DFT results

crystal & space group & system & functional & remark & work function [eV] \\
\hline
TaPt$_{3}$Ni(001) slab & C2/c, no. 15 & 6.7 Å slab & r²SCAN & - & 5.12 \\
Co4PtNi8 & C2/m & (100) surface, 7.8 Å film & HSE & - & 4.14 \\
MoRu$_{2}$ & - & (0001)-oriented film, ≈13 Å thick, Ru → Co substitution at the outermost Ru sites & r²SCAN & doubtful & 4.19 \\
CaPdCd(001) slab & Pnma, no. 62 & 8.4 Å slab & optB88-vdW & - & 3.15 \\